{"formula": "CuZn2Al3O8", "sg": "R-3m", "xc": "HSE06 hybrid DFT", "calculated E_g (direct) [eV]": 2.77}
{"formula": "MnPt₃Se₇", "sg": "No. 147", "xc": "HSE06 hybrid DFT", "calculated E_g (direct) [eV]": 0.91}